Simulation summary

Task: estimate the DFT (PBEsol) result for UPdSb2 (space group P4/nmm).
Answer: electronic density of states near the Fermi level (within about 0.4 eV) 1.774 states/eV per atom and largest single-site spin moment (m_max) 1.773 μ_B

Q: What does OFR2 give for Ag_Ni (site 3 of 4) in Co4Ni2Cu (space group P3m1) (doped with 25% silver)?
A: The electronic density of states near the Fermi level (within about 0.4 eV) is 0.908 states/eV per atom, the spin polarisation in the vicinity of the Fermi level is -63.89 %, the net spin magnetisation per cell is 15.24 μ_B and the largest single-site spin moment (m_max) is 1.783 μ_B.